Calculated properties

When gaseous As2H4⁺ (doublet, cation of: diarsane) is calculated with ωB97X-D3(BJ), the Hirshfeld charge on each AsH2 group is 0.50 e and the spin population of each AsH2 moiety from Hirshfeld analysis is 0.50.